The etch step CH2F2(g) → CH2F (on 1 Sb) + F (on 1 Ga) (CH2F2 breaking its C-F bond) on bare GaSb(110) slab (supercell cross-section 1.58 nm²) was studied in transition-state theory on rev-vdW-DF2//r²SCAN+rVV10 (remark: not checked against measurements), where its log10 of the forward rate per vacant site (s⁻¹) from the gas at a reactant partial pressure of 1 Torr and 25 °C equals -7.6, its log10 of the forward rate per vacant site (s⁻¹) from the gas at a reactant partial pressure of 1 Torr and 250 °C equals -3.5, its log10 of the forward rate per vacant site (s⁻¹) from the gas at a reactant partial pressure of 1 Torr and 600 °C equals -1.1, its log10 of the elementary-step rate constant in s⁻¹ from the adsorbed state at T = 25 °C equals -0.7, its log10 of the elementary-step rate constant in s⁻¹ from the adsorbed state at T = 250 °C equals 4.8 and its log10 of the elementary-step rate constant in s⁻¹ from the adsorbed state at T = 600 °C equals 7.7.
The reaction O-GaMe2* + AcOH → O-GaMe(OAc)* + CH4 (co-reactant's ligand exchange; following O-H* + GaMe3 → O-GaMe2* + CH4; the grafted Ga is bonded to one O and one OH of the surface) on α-cristobalite SiO₂(101) surface with 4.9 single silanol groups/nm² (slab area 1.63 nm² per cell) was studied in transition-state theory on HSE06-D3(BJ)//r²SCAN+rVV10 with a CCSD(T) cluster correction (remark: r2SCAN+rVV10 missed its lab check on barriers), where its log10 of the gas-surface reaction rate per available site (s⁻¹) at a reactant partial pressure of 1 Torr and 100 °C equals 1.8, its log10 of the gas-surface reaction rate per available site (s⁻¹) at a reactant partial pressure of 1 Torr and 200 °C equals 1.5, its log10 of the gas-surface reaction rate per available site (s⁻¹) at a reactant partial pressure of 1 Torr and 300 °C equals 1.3, its log10 of the gas-surface reaction rate per available site (s⁻¹) at a reactant partial pressure of 1 Torr and 400 °C equals 1.2, its log10 surface reaction rate constant (s⁻¹, from the adsorbed state, 100 °C) equals 1.9 and its log10 surface reaction rate constant (s⁻¹, from the adsorbed state, 200 °C) equals 4.2.
The reaction AsH3(g) + Cl* → AsH2* + HCl(g) (exchange with a surface group; the two bonds swap partners) at a surface Ge atom on Cl-covered Ge(110) (1.36 nm² cell) was studied in transition-state theory on ωB97M-V//r²SCAN+rVV10 with a CCSD(T) cluster correction (remark: not checked against measurements; includes the strain of a crowded layer), where its log10 of the rate in s⁻¹ per unoccupied site for gas-phase reactant at 1 Torr crossing the barrier at 300 °C equals -16.4, its log10 of the rate in s⁻¹ per unoccupied site for gas-phase reactant at 1 Torr crossing the barrier at 400 °C equals -13.6, its log10 of the rate in s⁻¹ per unoccupied site for gas-phase reactant at 1 Torr crossing the barrier at 500 °C equals -11.6, its log10 k_ads→TS (k in s⁻¹) at 300 °C equals -8.7 and its log10 k_ads→TS (k in s⁻¹) at 400 °C equals -5.9.
Within transition-state theory on r²SCAN+rVV10, the etch step SF6(g) → 4 F (each on 1 Si) + SF2 (on 1 C) (SF6 breaking its S-F bond) on 4H-SiC(11-20), bare (1.07 nm^2 surface supercell) (remark: not checked against measurements; a spin crossing wasn't calculated) is found to have a base-10 logarithm of the forward rate per unoccupied site in s⁻¹, from the gas at 1 Torr, 25 °C of 4.2, a base-10 logarithm of the forward rate per unoccupied site in s⁻¹, from the gas at 1 Torr, 250 °C of 3.7, a base-10 logarithm of the forward rate per unoccupied site in s⁻¹, from the gas at 1 Torr, 600 °C of 3.6, a log10 k_ads→TS (s⁻¹) at 25 °C, adsorbed state as reactant of 10.0, a log10 k_ads→TS (s⁻¹) at 250 °C, adsorbed state as reactant of 11.2 and a log10 k_ads→TS (s⁻¹) at 600 °C, adsorbed state as reactant of 11.9.
The etch step (*Ge)(*Si)Ge(OH)2 + H2O(g) → (*Ge)Ge(OH)3 + *SiH (H2O breaking the Ge-Si back bond; once the site has reacted with 1 H2O) on Si0.5Ge0.5(100)-(2×1), with one H on each dimer atom (at the Ge that starts bonded to O at 1.79, O at 1.80, Si at 2.40 and Ge at 2.44 Å, whose 2.40 Å bond breaks, 1.22 nm² cell) was studied in transition-state theory on RPBE//r²SCAN+rVV10 (remark: r2SCAN+rVV10 missed its lab check on barriers; one random arrangement of the alloy), where its log10 of the forward rate per vacant site (s⁻¹) from the gas at a reactant partial pressure of 1 Torr and 25 °C equals -23.7, its log10 of the forward rate per vacant site (s⁻¹) from the gas at a reactant partial pressure of 1 Torr and 250 °C equals -12.7, its log10 of the forward rate per vacant site (s⁻¹) from the gas at a reactant partial pressure of 1 Torr and 600 °C equals -6.8 and its log10 of the elementary-step rate constant in s⁻¹ from the adsorbed state at T = 25 °C equals -15.4.
Within transition-state theory on HSE06-D3(BJ)//r²SCAN+rVV10, the ligand transfer F* + CCl4 → Cl* + CFCl3, which hands Cl to a top Al atom (originally bonded to 2 O and 2 F) on fluorine-passivated α-Al₂O₃(0001) with 10.2 fluorine atoms per nm² (1.37 nm^2 surface supercell) (remark: r2SCAN+rVV10 missed its lab check on barriers; the starting site has a lower form) is found to have a base-10 logarithm of the forward rate per unoccupied site in s⁻¹, from the gas at 1 Torr, 150 °C of -0.3, a base-10 logarithm of the forward rate per unoccupied site in s⁻¹, from the gas at 1 Torr, 250 °C of 0.1, a base-10 logarithm of the forward rate per unoccupied site in s⁻¹, from the gas at 1 Torr, 350 °C of 0.4, a log10 k_ads→TS (s⁻¹) at 150 °C, adsorbed state as reactant of 6.5, a log10 k_ads→TS (s⁻¹) at 250 °C, adsorbed state as reactant of 7.5 and a log10 k_ads→TS (s⁻¹) at 350 °C, adsorbed state as reactant of 8.3.
The reaction P(SiH3)3(g) + Cl* → P(SiH3)2* + SiH3Cl(g) (exchange with a surface group; the two bonds swap partners) at a surface Si atom on Cl-covered Si(001)-2×1 (2.36 nm² cell) was studied in transition-state theory on HSE06-D3(BJ)//r²SCAN+rVV10 with a CCSD(T) cluster correction (remark: not checked against measurements), where its log10 of the gas-surface reaction rate per available site (s⁻¹) at a reactant partial pressure of 1 Torr and 400 °C equals -9.3, its log10 of the gas-surface reaction rate per available site (s⁻¹) at a reactant partial pressure of 1 Torr and 600 °C equals -7.4, its log10 of the gas-surface reaction rate per available site (s⁻¹) at a reactant partial pressure of 1 Torr and 800 °C equals -6.2, its log10 of the gas-surface reaction rate per available site (s⁻¹) at a reactant partial pressure of 1 Torr and 1000 °C equals -5.3, its log10 surface reaction rate constant (s⁻¹, from the adsorbed state, 400 °C) equals -1.0 and its log10 surface reaction rate constant (s⁻¹, from the adsorbed state, 600 °C) equals 1.4.
The reaction NH3(g) + CH3* → NH2* + CH4(g) (exchange with a surface group; the molecule's H atom bonds to the surface group's C atom, and the rest of the molecule stays on the surface) at a surface Ga atom on otherwise clean GaN(10-10) having one magnesium atom in the nearest like top site not bonded to the site (N-H at a neighbouring site, 1.32 nm² periodic surface cell) was studied in transition-state theory on HSE06-D3(BJ)//r²SCAN+rVV10 (remark: not checked against measurements), where its log10 of the rate in s⁻¹ per unoccupied site for gas-phase reactant at 1 Torr crossing the barrier at 700 °C equals 1.8, its log10 of the rate in s⁻¹ per unoccupied site for gas-phase reactant at 1 Torr crossing the barrier at 900 °C equals 1.9, its log10 of the rate in s⁻¹ per unoccupied site for gas-phase reactant at 1 Torr crossing the barrier at 1100 °C equals 2.0, its log10 k_ads→TS (k in s⁻¹) at 700 °C equals 5.2, its log10 k_ads→TS (k in s⁻¹) at 900 °C equals 6.6 and its log10 k_ads→TS (k in s⁻¹) at 1100 °C equals 7.5.
The etch step (*N)SiF3 + H(g) → *N• + SiHF3(g) (H• breaking the last Si-N back bond, from the Si side; once the site has reacted with 2 HF) on β-Si₃N₄(0001) slab covered with 6.0 F/nm² and 6.0 NH/nm² (supercell cross-section 1.50 nm²) was studied in transition-state theory on HSE06-D3(BJ)//r²SCAN+rVV10 with a CCSD(T) cluster correction (remark: this method missed its lab check on barriers; a lower path may exist; semilocal DFT tends to lower or remove radicals' barriers), where its log10 of the forward rate per vacant site (s⁻¹) from the gas at a reactant partial pressure of 1 Torr and 25 °C equals -16.5, its log10 of the forward rate per vacant site (s⁻¹) from the gas at a reactant partial pressure of 1 Torr and 250 °C equals -7.4 and its log10 of the forward rate per vacant site (s⁻¹) from the gas at a reactant partial pressure of 1 Torr and 600 °C equals -2.6.
The reaction C2H2(g) → C2H2* (addition to dangling bonds; one C atom bonds to the bare site) at a bare C atom on otherwise H-covered diamond(110) (a neighbouring C bears H, 1.07 nm² cell) was studied in transition-state theory on RPBE//r²SCAN+rVV10 (remark: r2SCAN+rVV10 missed its lab check on barriers), where its log10 of the gas-surface reaction rate per available site (s⁻¹) at a reactant partial pressure of 1 Torr and 700 °C equals -1.6, its log10 of the gas-surface reaction rate per available site (s⁻¹) at a reactant partial pressure of 1 Torr and 900 °C equals -0.8 and its log10 of the gas-surface reaction rate per available site (s⁻¹) at a reactant partial pressure of 1 Torr and 1100 °C equals -0.2.
Within transition-state theory on rev-vdW-DF2//r²SCAN+rVV10, the etch step CH3Cl(g) → CH3 (on 1 O) + Cl (on 2 Zr) (CH3Cl breaking its C-Cl bond) on clean m-ZrO₂(001) (1.07 nm^2 surface supercell) (remark: not checked against measurements; the surface is metastable, as it has a lower form) is found to have a base-10 logarithm of the forward rate per unoccupied site in s⁻¹, from the gas at 1 Torr, 250 °C of -7.4, a base-10 logarithm of the forward rate per unoccupied site in s⁻¹, from the gas at 1 Torr, 600 °C of -3.4, a log10 k_ads→TS (s⁻¹) at 25 °C, adsorbed state as reactant of -14.9, a log10 k_ads→TS (s⁻¹) at 250 °C, adsorbed state as reactant of -3.0 and a log10 k_ads→TS (s⁻¹) at 600 °C, adsorbed state as reactant of 3.3.
The reaction H2O → OH* + H* (dissociative adsorption) on clean (111) surface of Cu (periodic surface cell, 0.88 nm²) was studied in transition-state theory on r²SCAN+rVV10 (remark: this method missed its lab check on barriers), where its log10 of the rate in s⁻¹ per unoccupied site for gas-phase reactant at 1 Torr crossing the barrier at 100 °C equals -5.2, its log10 of the rate in s⁻¹ per unoccupied site for gas-phase reactant at 1 Torr crossing the barrier at 200 °C equals -3.5, its log10 of the rate in s⁻¹ per unoccupied site for gas-phase reactant at 1 Torr crossing the barrier at 300 °C equals -2.3, its log10 of the rate in s⁻¹ per unoccupied site for gas-phase reactant at 1 Torr crossing the barrier at 400 °C equals -1.4, its log10 k_ads→TS (k in s⁻¹) at 100 °C equals -0.9 and its log10 k_ads→TS (k in s⁻¹) at 200 °C equals 1.9.
The etch step *GaBr2 + HBr(g) → *GaBr2-Br + H (on 1 As), where Br is shared with In (HBr splitting its H-Br bond; once the site has reacted with 2 HBr) on bare In₀.₅Ga₀.₅As(110) slab (supercell cross-section 1.46 nm²) was studied in transition-state theory on rev-vdW-DF2//r²SCAN+rVV10 (remark: not checked against measurements; the alloy is an ordered stand-in; the molecule first splits at other atoms), where its log10 of the forward rate per vacant site (s⁻¹) from the gas at a reactant partial pressure of 1 Torr and 600 °C equals 4.1, its log10(k/s⁻¹) at 25 °C, from an intermediate equals -2.8, its log10(k/s⁻¹) at 250 °C, from an intermediate equals 3.9 and its log10(k/s⁻¹) at 600 °C, from an intermediate equals 7.4.
The ligand transfer O* + COF2 → O-COF* + F*, which hands F to a top Sn atom (originally bonded to 5 O) on clean SnO₂(110) (rutile) (1.29 nm^2 surface supercell) was studied in transition-state theory on HSE06-D3(BJ)//r²SCAN+rVV10 (remark: not checked against measurements; a barrierless path may exist; a higher saddle may lie on the way; sensitive to the slab's thickness; the saddle covers only a later part of the step), where its base-10 logarithm of the forward rate per unoccupied site in s⁻¹, from the gas at 1 Torr, 350 °C equals 4.6, its log10 k_ads→TS (s⁻¹) at 150 °C, adsorbed state as reactant equals 1.3, its log10 k_ads→TS (s⁻¹) at 250 °C, adsorbed state as reactant equals 3.5 and its log10 k_ads→TS (s⁻¹) at 350 °C, adsorbed state as reactant equals 5.0.
Within transition-state theory on rev-vdW-DF2//r²SCAN+rVV10, the reaction O-InMe2* + N2O → O-InMe(OMe)* + N2 (oxidant's insertion; following O-H* + InMe3 → O-InMe2* + CH4; the grafted In is bonded to one O and one OH of the surface) on hydroxylated bixbyite In₂O₃(111), with 3.4 bridging OH per nm² (slab area 1.78 nm² per cell) (remark: not checked against measurements) is found to have a log10 of the gas-surface reaction rate per available site (s⁻¹) at a reactant partial pressure of 1 Torr and 100 °C of -18.0, a log10 of the gas-surface reaction rate per available site (s⁻¹) at a reactant partial pressure of 1 Torr and 200 °C of -13.5, a log10 of the gas-surface reaction rate per available site (s⁻¹) at a reactant partial pressure of 1 Torr and 300 °C of -10.5, a log10 of the gas-surface reaction rate per available site (s⁻¹) at a reactant partial pressure of 1 Torr and 400 °C of -8.4, a log10 surface reaction rate constant (s⁻¹, from the adsorbed state, 100 °C) of -11.1 and a log10 surface reaction rate constant (s⁻¹, from the adsorbed state, 200 °C) of -5.9.
Within transition-state theory on HSE06-D3(BJ)//r²SCAN+rVV10, the reaction SbH3(g) → SbH2* + H* (dissociative adsorption) at the two atoms of one dimer (bare As and bare As) on c(4×4)β reconstruction of clean GaAs(001) (central dimer of the block, 1.28 nm² surface cell) (remark: r2SCAN+rVV10 missed its lab check on barriers) is found to have a log10 of the rate in s⁻¹ per unoccupied site for gas-phase reactant at 1 Torr crossing the barrier at 400 °C of -4.4, a log10 of the rate in s⁻¹ per unoccupied site for gas-phase reactant at 1 Torr crossing the barrier at 550 °C of -3.0, a log10 of the rate in s⁻¹ per unoccupied site for gas-phase reactant at 1 Torr crossing the barrier at 700 °C of -2.0, a log10 k_ads→TS (k in s⁻¹) at 400 °C of 1.9, a log10 k_ads→TS (k in s⁻¹) at 550 °C of 3.8 and a log10 k_ads→TS (k in s⁻¹) at 700 °C of 5.2.
The reaction O-H* + Si2Cl6 → O-Si(SiCl3)Cl2* + HCl (first ligand exchange; SiCl3 = trichlorosilyl) on OH-terminated anatase TiO₂(001) with 4.7 terminal OH groups per nm² (periodic surface cell, 1.28 nm²) was studied in transition-state theory on rev-vdW-DF2//r²SCAN+rVV10 (remark: r2SCAN+rVV10 missed its lab check on barriers; other bonds change too; the saddle may be that of another motion), where its log10 of the rate in s⁻¹ per unoccupied site for gas-phase reactant at 1 Torr crossing the barrier at 100 °C equals -1.2, its log10 of the rate in s⁻¹ per unoccupied site for gas-phase reactant at 1 Torr crossing the barrier at 200 °C equals -1.0, its log10 of the rate in s⁻¹ per unoccupied site for gas-phase reactant at 1 Torr crossing the barrier at 300 °C equals -0.9, its log10 of the rate in s⁻¹ per unoccupied site for gas-phase reactant at 1 Torr crossing the barrier at 400 °C equals -0.7, its log10(k/s⁻¹) from an intermediate at 100 °C equals 6.7 and its log10(k/s⁻¹) from an intermediate at 200 °C equals 8.0.
Within transition-state theory on r²SCAN+rVV10, the reaction Bi(CH3)3(g) → Bi(CH3)2* + CH3* (dissociative adsorption; Bi(CH3)2 goes to the As atom and CH3 to the In atom) at two bonded surface atoms (bare In and bare As) on adsorbate-free InAs(110) (periodic surface cell, 1.57 nm²) (remark: this method missed its lab check on barriers; a higher saddle may lie on the way; a lower path may exist) is found to have a log10 of the rate in s⁻¹ per unoccupied site for gas-phase reactant at 1 Torr crossing the barrier at 400 °C of -4.2, a log10 of the rate in s⁻¹ per unoccupied site for gas-phase reactant at 1 Torr crossing the barrier at 550 °C of -3.3, a log10 of the rate in s⁻¹ per unoccupied site for gas-phase reactant at 1 Torr crossing the barrier at 700 °C of -2.6, a log10 k_ads→TS (k in s⁻¹) at 400 °C of 2.2, a log10 k_ads→TS (k in s⁻¹) at 550 °C of 4.0 and a log10 k_ads→TS (k in s⁻¹) at 700 °C of 5.3.
The reaction N-H* + WF6 → N-WF5* + HF (first ligand exchange) on TiN(111) capped by a complete NH layer occupying the next N layer's sites (periodic surface cell, 0.93 nm²) was studied in transition-state theory on RPBE//r²SCAN+rVV10 (remark: r2SCAN+rVV10 missed its lab check on barriers; a higher saddle may lie on the way; a lower path may exist), where its log10 of the rate in s⁻¹ per unoccupied site for gas-phase reactant at 1 Torr crossing the barrier at 200 °C equals -18.3, its log10 of the rate in s⁻¹ per unoccupied site for gas-phase reactant at 1 Torr crossing the barrier at 300 °C equals -14.9, its log10 of the rate in s⁻¹ per unoccupied site for gas-phase reactant at 1 Torr crossing the barrier at 400 °C equals -12.5, its log10 k_ads→TS (k in s⁻¹) at 100 °C equals -19.8, its log10 k_ads→TS (k in s⁻¹) at 200 °C equals -13.3 and its log10 k_ads→TS (k in s⁻¹) at 300 °C equals -9.1.
The reaction SiH2Cl2(g) + H* → SiH2Cl* + HCl(g) (exchange with a surface group; the molecule's Cl atom bonds to the surface group's H atom, and the rest of the molecule stays on the surface) at a surface Ga atom on H/GaN(0001) (θ_H = 0.75 ML, cell area 1.05 nm²) was studied in transition-state theory on RPBE//r²SCAN+rVV10 (remark: not checked against measurements), where its log10 of the rate in s⁻¹ per unoccupied site for gas-phase reactant at 1 Torr crossing the barrier at 700 °C equals -4.8, its log10 of the rate in s⁻¹ per unoccupied site for gas-phase reactant at 1 Torr crossing the barrier at 900 °C equals -3.6 and its log10 of the rate in s⁻¹ per unoccupied site for gas-phase reactant at 1 Torr crossing the barrier at 1100 °C equals -2.7.
The reaction O-Zr(C5H5)(NMe2)2* + H2O → O-Zr(C5H5)(NMe2)(OH)* + HNMe2 (co-reactant's ligand exchange; following O-H* + ZrCp(NMe2)3 → O-Zr(C5H5)(NMe2)2* + HNMe2; the grafted Zr is bonded to two O of the surface) on hydroxylated monoclinic HfO2(-111), with 2.3 terminal OH and 2.3 bridging OH per nm² (1.31 nm² cell) was studied in transition-state theory on r²SCAN+rVV10 (remark: this method missed its lab check on barriers; a higher saddle may lie on the way; the barrier may be largely the molecule's release from another site), where its log10 of the rate in s⁻¹ per unoccupied site for gas-phase reactant at 1 Torr crossing the barrier at 300 °C equals -5.1, its log10 of the rate in s⁻¹ per unoccupied site for gas-phase reactant at 1 Torr crossing the barrier at 400 °C equals -4.1, its log10 k_ads→TS (k in s⁻¹) at 100 °C equals -14.5, its log10 k_ads→TS (k in s⁻¹) at 200 °C equals -8.7, its log10 k_ads→TS (k in s⁻¹) at 300 °C equals -5.0 and its log10 k_ads→TS (k in s⁻¹) at 400 °C equals -2.4.